First-principles data

formula & symmetry & case & functional & substitutional energy [eV] \\
\hline
RbKAuSb & Amm2 & Si substituting for Sb (10-fold site), 1 in 8 & r²SCAN+D3(BJ) & 1.80 \\